Calculated properties

wurtzite GaN [P63mc] by PBE => lattice constant a 3.218 Å, lattice constant c 5.243 Å, density 5.912 g/cm³, mean distance to the nearest neighbour 1.967 Å, shortest distance from Ga to another atom 1.967 Å; vs experiment: a = 3.189, c = 5.186 Å (wurtzite, single crystal, 5e+19 carriers per cm³, 298 K, platelets grown at high pressure, high free-electron concentration, X-ray diffraction), density = 6.09 g/cm³ (298 K)
Al3Ga5N8 [No. 8], uniaxially strained by +1.5% along [001] by PBEsol => lattice constant a 11.62 Å, lattice constant b 3.142 Å, lattice constant c 11.08 Å, density 5.060 g/cm³, mean distance to the nearest neighbour 1.918 Å, shortest distance from N to its first shell of neighbours 1.901 Å
Sn3InCoEu [No. 65] by PBE+U => lattice constant a 4.466 Å, lattice constant b 32.60 Å, lattice constant c 4.363 Å
In2Ga2N3As [Pm], -1.5% uniaxial strain along [100] by PBE => lattice constant a 5.776 Å, lattice constant b 3.595 Å, lattice constant c 6.308 Å, density 6.163 g/cm³, mean distance to the nearest neighbour 2.073 Å, shortest distance from N to its first shell of neighbours 1.951 Å
NbMoPt6 [P-6m2], -1% uniaxial strain along [0001] by r2SCAN => lattice constant a 5.563 Å, lattice constant c 4.602 Å, density 18.30 g/cm³, mean distance to the nearest neighbour 2.737 Å, shortest distance from Pt to its first shell of neighbours 2.701 Å, longest distance from Pt to its first shell of neighbours 2.862 Å
Bi2Se2Te, sheet by LDA => lattice constant a 4.168 Å, mean distance to the nearest neighbour 2.910 Å, height between the outermost atoms 7.218 Å, shortest distance from Se to its first shell of neighbours 2.839 Å, longest distance from Se to its first shell of neighbours 2.839 Å
In3GaP4 [P-43m] by PBEsol => lattice constant a 5.767 Å, density 4.658 g/cm³, mean distance to the nearest neighbour 2.443 Å, shortest distance from P to its first shell of neighbours 2.387 Å, longest distance from P to its first shell of neighbours 2.536 Å
HoMn2CSb [Cmcm] by PBE => lattice constant a 3.726 Å, lattice constant b 11.82 Å, lattice constant c 7.353 Å